First-principles data

According to DFT-r2SCAN, Al3SiCP2N (Pm) (Pm order with 46% unlike pairs) has an energy relative to the Pm order with 62% unlike pairs of 105.0 meV/atom.
At the DFT (LDA) level, orthorhombic SnGe3STeSe2 (Amm2) (remark: doubtful: it includes the strain energy of another functional's geometry) shows an energy relative to the Pm order with 62% unlike pairs of 11.12 meV/atom.
According to DFT (LDA), monoclinic PbCd$_{2}$ZnSe$_{4}$ (Pm, #6) (ordered Pm structure with 46% unlike-atom pairs) (remark: doubtful: it includes the strain energy of another functional's geometry) has an energy relative to the Pm order with 62% unlike pairs of -10.42 meV/atom.